Compound & Symmetry & Theory & Result \\
\hline
SrPb$_2$As$_2$ & R$\bar{3}$m, No. 166 & r2SCAN+rVV10 & lead 6s occupation number per atom 1.8; centre of gravity of the occupied Pb 6s states with respect to the Fermi energy -8.50 eV; lead 6p occupation number per atom 2.0; arsenic 4s occupation number per atom 1.7; centre of gravity of the occupied As 4s states with respect to the Fermi energy -10.85 eV; arsenic 4p occupation number per atom 4.1 \\
IrCuGa$_4$ & I4$_1$/amd, No. 141 & DFT (r2SCAN) & iridium 5d occupation number per atom 8.1; centre of gravity of the occupied Ir 5d states with respect to the Fermi energy -2.96 eV; copper 3d occupation number per atom 9.7; centre of gravity of the occupied Cu 3d states with respect to the Fermi energy -3.84 eV; gallium 4s occupation number per atom 1.1; centre of gravity of the occupied Ga 4s states with respect to the Fermi energy -6.67 eV \\
CuAuSeS3 & P21/m & DFT (r2SCAN) & sulfur 3p occupation number per atom 4.3; VBM-referenced center of mass of the occupied S 3p partial DOS -4.32 eV \\
HfPd$_5$Ge & P4/mmm, No. 123 & DFT (r2SCAN) & hafnium 5d occupation number per atom 2.7; centre of gravity of the occupied Hf 5d states with respect to the Fermi energy -3.84 eV; palladium 4d occupation number per atom 9.3; centre of gravity of the occupied Pd 4d states with respect to the Fermi energy -3.90 eV; germanium 4s occupation number per atom 1.4; centre of gravity of the occupied Ge 4s states with respect to the Fermi energy -9.97 eV \\
Y$_2$RhCuAl$_4$ & Amm2, No. 38 & DFT (r2SCAN) & yttrium 4d occupation number per atom 2.1; centre of gravity of the occupied Y 4d states with respect to the Fermi energy -2.24 eV; rhodium 4d occupation number per atom 8.5; centre of gravity of the occupied Rh 4d states with respect to the Fermi energy -2.92 eV; copper 3d occupation number per atom 9.7; centre of gravity of the occupied Cu 3d states with respect to the Fermi energy -3.80 eV \\
Ni$_{21}$Si$_2$B$_6$ & Fm$\bar{3}$m, No. 225 & DFT (r2SCAN) & nickel 3d occupation number per atom 8.8; centre of gravity of the occupied Ni 3d states with respect to the Fermi energy -2.33 eV; silicon 3p occupation number per atom 3.0; centre of gravity of the occupied Si 3p states with respect to the Fermi energy -4.75 eV; boron 2p occupation number per atom 2.8; centre of gravity of the occupied B 2p states with respect to the Fermi energy -4.94 eV \\
Zn$_2$InAsO$_6$ & C2/c, No. 15 & DFT (r2SCAN) & arsenic 4s occupation number per atom 0.7; VBM-referenced center of mass of the occupied As 4s partial DOS -9.42 eV; arsenic 4p occupation number per atom 1.2; VBM-referenced center of mass of the occupied As 4p partial DOS -5.36 eV; oxygen 2p occupation number per atom 5.1; VBM-referenced center of mass of the occupied O 2p partial DOS -2.63 eV \\
Ca$_3$Co$_4$Si$_4$ & I$\bar{4}$3m, No. 217 & DFT (r2SCAN) & cobalt 3d occupation number per atom 8.1; centre of gravity of the occupied Co 3d states with respect to the Fermi energy -1.77 eV; silicon 3p occupation number per atom 3.3; centre of gravity of the occupied Si 3p states with respect to the Fermi energy -2.96 eV \\
CuAu6 & R-3m & DFT (r2SCAN) & copper 3d occupation number per atom 9.8; centre of gravity of the occupied Cu 3d states with respect to the Fermi energy -2.28 eV; gold 5d occupation number per atom 9.8; centre of gravity of the occupied Au 5d states with respect to the Fermi energy -4.37 eV \\
Tl$_2$Zr$_3$OF$_{12}$ & R$\bar{3}$m, No. 166 & DFT (r2SCAN) & oxygen 2p occupation number per atom 4.9; VBM-referenced center of mass of the occupied O 2p partial DOS -2.26 eV; fluorine 2p occupation number per atom 5.6; VBM-referenced center of mass of the occupied F 2p partial DOS -3.48 eV \\
Zr$_6$NiZn$_2$ & P$\bar{6}$2m, No. 189 & DFT (r2SCAN) & zirconium 4d occupation number per atom 3.2; centre of gravity of the occupied Zr 4d states with respect to the Fermi energy -1.46 eV; nickel 3d occupation number per atom 8.7; centre of gravity of the occupied Ni 3d states with respect to the Fermi energy -2.71 eV; zinc 3d occupation number per atom 9.9; centre of gravity of the occupied Zn 3d states with respect to the Fermi energy -6.96 eV \\
KCoP$_3$O$_9$ & P$\bar{6}$c2, No. 188 & r2SCAN+U & potassium 3p occupation number per atom 6.0; VBM-referenced center of mass of the occupied K 3p partial DOS -11.64 eV; cobalt 3d occupation number per atom 7.1; VBM-referenced center of mass of the occupied Co 3d partial DOS -2.12 eV; phosphorus 3p occupation number per atom 1.1; VBM-referenced center of mass of the occupied P 3p partial DOS -6.82 eV \\
manganese(II) antimonate (MnSb$_2$O$_6$) & P$\bar{3}$1m, No. 162 & r2SCAN+U & oxygen 2p occupation number per atom 5.1; VBM-referenced center of mass of the occupied O 2p partial DOS -3.18 eV \\
Y$_3$IrAl$_3$SnGe & P$\bar{6}$, No. 174 & DFT (r2SCAN) & germanium 4p occupation number per atom 3.1; centre of gravity of the occupied Ge 4p states with respect to the Fermi energy -3.02 eV \\
La$_4$CuGe$_8$ & Pmm2, No. 25 & DFT (r2SCAN) & germanium 4s occupation number per atom 1.4; centre of gravity of the occupied Ge 4s states with respect to the Fermi energy -8.05 eV; germanium 4p occupation number per atom 2.7; centre of gravity of the occupied Ge 4p states with respect to the Fermi energy -2.38 eV \\
BaCr$_{10}$S$_{16}$ & P$\bar{1}$, No. 2 & DFT (r2SCAN) & barium 5p occupation number per atom 6.0; VBM-referenced center of mass of the occupied Ba 5p partial DOS -12.99 eV; chromium 3d occupation number per atom 4.7; VBM-referenced center of mass of the occupied Cr 3d partial DOS -2.16 eV; sulfur 3p occupation number per atom 4.7; VBM-referenced center of mass of the occupied S 3p partial DOS -2.94 eV \\
RbMgVO$_4$ & F$\bar{4}$3m, No. 216 & DFT (r2SCAN) & rubidium 4p occupation number per atom 6.0; VBM-referenced center of mass of the occupied Rb 4p partial DOS -9.55 eV; vanadium 3d occupation number per atom 2.9; VBM-referenced center of mass of the occupied V 3d partial DOS -2.87 eV; oxygen 2p occupation number per atom 5.1; VBM-referenced center of mass of the occupied O 2p partial DOS -1.74 eV \\
Cs$_2$S$_5$O$_{16}$ & P2$_1$, No. 4 & DFT (r2SCAN) & cesium 5p occupation number per atom 6.0; VBM-referenced center of mass of the occupied Cs 5p partial DOS -5.06 eV; sulfur 3p occupation number per atom 1.4; VBM-referenced center of mass of the occupied S 3p partial DOS -6.07 eV; oxygen 2p occupation number per atom 4.7; VBM-referenced center of mass of the occupied O 2p partial DOS -2.94 eV \\
Ta$_{15}$W & Pm$\bar{3}$m, No. 221 & DFT (r2SCAN) & tantalum 5d occupation number per atom 4.0; centre of gravity of the occupied Ta 5d states with respect to the Fermi energy -1.75 eV; tungsten 5d occupation number per atom 5.0; centre of gravity of the occupied W 5d states with respect to the Fermi energy -1.97 eV \\
GdEr$_4$Al$_{15}$ & R$\bar{3}$m, No. 166 & DFT (r2SCAN) & gadolinium 5d occupation number per atom 2.8; centre of gravity of the occupied Gd 5d states with respect to the Fermi energy -2.44 eV; gadolinium 4f occupation number per atom 7.0; centre of gravity of the occupied Gd 4f states with respect to the Fermi energy -4.94 eV; erbium 5d occupation number per atom 2.7; centre of gravity of the occupied Er 5d states with respect to the Fermi energy -2.46 eV \\
YZnAl & C2/m, No. 12 & DFT (r2SCAN) & yttrium 4d occupation number per atom 2.4; centre of gravity of the occupied Y 4d states with respect to the Fermi energy -1.95 eV; zinc 3d occupation number per atom 9.9; centre of gravity of the occupied Zn 3d states with respect to the Fermi energy -7.36 eV; aluminum 3p occupation number per atom 2.7; centre of gravity of the occupied Al 3p states with respect to the Fermi energy -2.39 eV \\
C$_{16}$H$_{17}$NO$_4$ & P2$_1$, No. 4 & r2SCAN+rVV10 & nitrogen 2p occupation number per atom 3.9; VBM-referenced center of mass of the occupied N 2p partial DOS -7.08 eV \\
Pd$_6$GaSb$_2$ & P$\bar{6}$2m, No. 189 & DFT (r2SCAN) & antimony 5s occupation number per atom 1.6; centre of gravity of the occupied Sb 5s states with respect to the Fermi energy -10.31 eV; antimony 5p occupation number per atom 3.2; centre of gravity of the occupied Sb 5p states with respect to the Fermi energy -4.52 eV \\
RaSi$_6$ON$_8$ & Imm2, No. 44 & DFT (r2SCAN) & silicon 3p occupation number per atom 1.1; VBM-referenced center of mass of the occupied Si 3p partial DOS -5.13 eV; oxygen 2p occupation number per atom 5.2; VBM-referenced center of mass of the occupied O 2p partial DOS -4.76 eV; nitrogen 2p occupation number per atom 4.6; VBM-referenced center of mass of the occupied N 2p partial DOS -3.48 eV \\